First-principles data

formula; symmetry; system; functional; D(E) averaged from about 0.4 eV below to about 0.4 eV above E_F [states/eV per atom]
scandium germanide (Sc5Ge3); P6_3/mcm, no. 193; sodium incorporated on the scandium sublattice (15-fold site), 1 in 20; HSE06; 0.387
Zr3Ta3Al2C4; P3m1; neutral Al-on-Zr antisite (site 3 of 3), 36-atom cell; r²SCAN; 0.302